molybdenum (Im-3m), Cu_Mo–P_Mo defect pair, separated by 2.64 Å, their lattice sites by 2.73 Å, 3 host atoms adjacent to both, 108-site supercell | r2SCAN | excess relaxation volume of the pair over the two separated defects combined 0.3 Å³ | largest displacement among the host lattice atoms 0.06 Å | Cu Bader charge -0.31 e | nearest Cu–Mo separation 2.72 Å | displacement of Cu from the ideal lattice site 0.08 Å | P Bader charge -0.98 e
nickel monosilicide (Pnma), Al_Si–Al_Si defect pair, MnP-type structure, 96-site supercell, pair separation 2.72 Å, lattice-site separation 2.65 Å, 2 shared host neighbors | r2SCAN | excess relaxation volume of the pair over the two separated defects combined 0.2 Å³ | largest displacement among the host lattice atoms 0.13 Å | Al Bader charge 1.87 e | nearest Al–Ni separation 2.37 Å | displacement of Al from the ideal lattice site 0.09 Å